Computed values

[r2SCAN+rVV10] RbCrBr₃ [P2₁/c, No. 14]: highest magnetic moment on any atom = 3.52 μ_B, magnetization = 0.00 T, energy by which FM order is favored over the best competing order = -3 meV per magnetic atom
[r2SCAN] NiMn₂Cr₂O₈ [C2/m, No. 12] (remark: the magnetic order is undecided): highest magnetic moment on any atom = 2.67 μ_B, magnetization = 0.92 T, energy by which FM order is favored over the best competing order = -42 meV per magnetic atom
[r2SCAN] VCoAsTe [P3m1, No. 156]: highest magnetic moment on any atom = 2.00 μ_B, magnetization = 0.50 T, absolute value of the spin polarization at EF = 88 %, energy by which FM order is favored over the best competing order = 9 meV per magnetic atom
[r2SCAN+U] CsCr2F5 [C2/m]: highest magnetic moment on any atom = 3.16 μ_B, magnetization = 0.34 T, energy by which FM order is favored over the best competing order = -57 meV per magnetic atom